Calculations on the reaction W(CO)2(NH3)(g) → W(CO)2(g) + NH3(g) with ωB97M-V//ωB97X-D3(BJ) (remark: not checked against measurements) yield a bond dissociation energy at 0 K of 1.49 eV.
With RPBE, we obtain for the (42-63) twin boundary in WC-type TaN (remark: not checked against measurements; a lower structure may exist) a grain boundary energy of 2.737 J/m².
Calculations on SiH3(NMe2) adsorbed on hydroxylated monoclinic HfO2(-111), with 2.3 terminal OH, 2.3 bridging OH and 2.3 H2O per nm² (intact molecule, surface coverage 0.76 nm^-2) with rev-vdW-DF2//r²SCAN+rVV10 (remark: not checked against measurements) yield an adsorption energy (negative if bound) of -0.61 eV.
Calculations on an O atom (bonded to H and C, and to Zr of the surface; donating an H bond to O) of intact adsorbed acetylacetone (enol) on hydroxylated monoclinic ZrO2(-111), with 4.5 bridging OH per nm² (coverage 0.75 per nm²) with r²SCAN ΔSCF on r²SCAN+rVV10 geometries (remark: not checked against measurements; at best metastable, as a reacted form is lower; a bond of the surface opens) yield a core-level O 1s binding-energy shift (relative to O bonded to H and C in gaseous Hacac) of -1.00 eV, an initial-state part of the O 1s shift (relative to O bonded to H and C in gaseous Hacac) of 0.33 eV and a final-state (screening) part of the O 1s shift (relative to O bonded to H and C in gaseous Hacac) of -1.33 eV.
With DFT-HSE06, we obtain for the Mg–F complex (Mg_Si–F_O) in alpha-quartz silica (charge 0, spin 1/2, about C1 symmetry, nucleus: F with 1 Si at 1.63 Å and 1 Mg at 1.95 Å, part of the defect, 2.98 Å from the atom with the most spin) (remark: HSE06, which gave the structure, may spread the hole too far) a net spin on the atom (in its Voronoi cell) of 0.000 electrons.
Calculations on SiF4 over Mo(110) half covered by a (2×1) O adlayer in threefold hollows (intact molecule, surface coverage 0.89 nm^-2) with rev-vdW-DF2 (remark: partly dissociated, with a bond stretched by over 18%; at best metastable, as a reacted form is lower in r2SCAN+rVV10) yield a shortest bond from adsorbate Si to surface O of 1.73 Å.
With HSE06 on r²SCAN geometries, we obtain for an O atom (bonded to 3 Ga; 2.52 Å from the defect) at an O vacancy (charge +2; the missing O was bonded to 3 Ga; nearest metals Ga at 2.6 Å, Ga at 2.8 Å, Ga at 2.8 Å, Ga at 3.0 Å and Ga at 3.2 Å) in Ga2O3 in the amorphous state (remark: such values missed their lab check; a learned potential made the glass) a quadrupole coupling C_Q of ¹⁷O of 6.30 MHz.
Calculations on the reaction Cl* + H* → HCl(g) (recombinative desorption) at neighbouring atoms of two dimers in one row (Ge-Cl and Ge-H) on otherwise H-passivated Si(001)-2×1 surface (in-plane supercell area 2.36 nm²) with r²SCAN+rVV10 yield a zero-point correction to the reaction energy (to the separated products) of -0.06 eV.
Calculations on an O vacancy (charge +1; the missing O was bonded to 2 In, 1 Ga and 1 Zn; nearest metals Ga at 1.7 Å, Zn at 2.0 Å, In at 2.5 Å, In at 2.9 Å and Ga at 3.2 Å) in amorphous InGaZnO4 of low density (5.53 g/cm³) with DFT-HSE06 (remark: not checked against measurements; a learned potential made the glass) yield an energy relative to the mean of the two neighbouring charge states (positive if this form is never stable) of 0.79 eV.
Calculations on h-BN-like AlN with 8.33% Lu substitution on the cation sublattice, layers constrained to be planar (on a wurtzite-phase (0001) template at +1% epitaxial strain, single quasirandom Al44Lu4N48 supercell) with r²SCAN+rVV10 (remark: not checked against measurements) yield a lattice constant a of 3.188 Å and a lattice constant c of 4.421 Å.
With DFT-r2SCAN, we obtain for an O atom (bonded to 3 In and 1 Zn; 2.70 Å from the defect) at interstitial H (charge -1; as H on metal; nearest metals Zn at 1.6 Å, Zn at 1.9 Å, Zn at 2.1 Å, Zn at 2.3 Å and Zn at 3.0 Å) in amorphous 2:1:3 indium-gallium-zinc oxide (remark: not checked against measurements; a learned potential made the glass; usually not the lowest form at this charge; without the cell's charged background, about 0.2 eV higher per unit of positive charge; with the core hole its sign may differ) an initial-state O 1s binding-energy shift (relative to its element's mean in the defect-free film) of -0.39 eV and an initial-state O 1s binding-energy shift (relative to the same atom without the defect) of -0.19 eV.
Calculations on Zr(NMe2)4 adsorbed on amorphous Si3N4 with 4.3 NH2 and 4.3 NH per nm² (coverage 0.86 per nm², intact) with RPBE-D3//r²SCAN+rVV10 (remark: not checked against measurements; partly dissociated, with a bond stretched by over 18%; one small patch, and a learned potential made the glass; the surface is metastable, as it has a lower form; a bond of the surface opens) yield an adsorption energy (negative if bound) of -1.88 eV.
With r²SCAN+rVV10//rev-vdW-DF2, we obtain for a (110)-oriented orthorhombic rhodium silicide surface in Pnma, No. 62 (outer planes as cut: Si/Rh2/Si/Si at depths of 0.0/0.5/1.0/1.4 Å, axes: 5.6 × 3.1 × 6.4 Å) (remark: not checked against measurements) a work function of 4.72 eV.
Calculations on I-covered Ag(111) at a coverage of 4.6 I atoms/nm², starting from the clean surface (0.86 nm² slab cell) with r²SCAN+rVV10 yield a number of broken back bonds in the cell of 0.0.
With r²SCAN + Boltzmann transport, we obtain for hcp Ru(10-11) with one adsorbed N atom per cell (cut with its top layer 0.34 Å above the next, 105 Å² surface cell) (remark: this method missed its lab check) a diffuseness 1 - p of electron scattering (share of drift momentum lost, 0 if specular) of 0.675, an added resistivity times thickness per surface of a thick film (averaged over current directions) of 6.09 μΩ cm nm, an added resistivity times thickness per surface of a thick film (current along [1-210]) of 5.60 μΩ cm nm, an added resistivity times thickness per surface of a thick film (current along [10-1-2]) of 6.58 μΩ cm nm, a diffuse-scattering cross-section per defect of 16.1 Å² and a rise in resistivity times thickness over the clean surface's, scaled to one defect per nm² of 1.45 μΩ cm nm.
Calculations on the gas-phase reaction Ti(OMe)4(SMe2) → Ti(OMe)4 + Me2S with CCSD(T)//PBE0-D3(BJ) (remark: not checked against measurements) yield a bond dissociation enthalpy at 298 K of 37.6 kJ/mol.